1. the gas-phase ligand exchange NbHCl4 + AlH3 → NbH2Cl3 + AlH2Cl: ωB97X-D3(BJ) reacting Nb-Cl bond length in reactant 1 2.25 Å, Mayer bond order of the reacting Nb-Cl bond in the first reactant 1.14, Hirshfeld charge of Nb in the first reactant 0.70 e, Al–H bond length (reacting bond, second reactant) 1.59 Å, Mayer bond order of the second reactant's reacting aluminum–hydrogen bond 0.95, q_Hirshfeld(Al) in reactant 2 0.49 e
2. protolytic elimination of H2 from GeHI3 + HI to form GeI4 in the gas phase: ωB97X-D3(BJ) reaction entropy ΔS_r (298 K, 1 bar) -44.3 J/(mol K), zero-point vibrational energy contribution to the heat of reaction -7.0 kJ mol⁻¹
3. a-In-Ga-O (cation ratio In:Ga = 1:1), In atom (bonded to 6 O at 2.11 to 2.35 Å), defect-free, melt-quenched sample 6: r²SCAN with semicore states (remark: such values missed their lab check, which had only other elements; a learned potential made the glass) ¹¹⁵In nuclear quadrupole coupling constant (C_Q) 285 MHz
4. hexagonal WC in P-6m2, #187, one S atom captured by the W monovacancy, S adjacent to 2 C: RPBE on rescaled r²SCAN geometries (remark: not checked against measurements) E_b of interstitial S to the vacancy (no ZPE, E_b > 0 for attraction) 5.28 eV, S–vacancy binding energy (relative to interstitial S, positive for attraction, with r2SCAN ZPE correction) 5.32 eV